According to rVV10, CdI2-type ferrous bromide has an average DOS within approximately ±0.2 eV of the Fermi level of 0.987 states/eV per atom, a mean magnitude of the group velocity on the Fermi surface of 1.230 10⁵ m/s, a spin polarization ratio near the Fermi energy of -100 % and a max. atomic spin moment ms of 3.467 Bohr magnetons. When it is measured, the ordered moment is 4.2 μB (for Fe, 4.2 K).

At the DFT-PBEsol level, the (100) surface of Al3Ni2Ru in No. 65 (4.0 Å slab) shows an average DOS within approximately ±0.2 eV of the Fermi level of 0.737 states/eV per atom.

According to optB88-vdW, a freestanding sheet of MoWNb2S8 in No. 8 (1L nanosheet) has an average DOS within approximately ±0.2 eV of the Fermi level of 0.483 states/eV per atom.

At the DFT-r2SCAN level, the (010) surface of Mo2VGeSi5 in No. 8 (6.8 Å slab) shows an average DOS within approximately ±0.2 eV of the Fermi level of 0.473 states/eV per atom, a spin polarization ratio near the Fermi energy of -29.82 % and a max. atomic spin moment ms of 1.537 Bohr magnetons.